Computed values

crystal, symmetry, theory, remark, result
tetragonal Al6As5Sb, P-4m2, PET-OMAD-S (machine-learned potential), without LO-TO splitting, top optical phonon 378 cm⁻¹
cubic LiNbRhGa, F-43m, MS-B86bl, -, hole mass (harmonic mean over directions) 0.276 m_e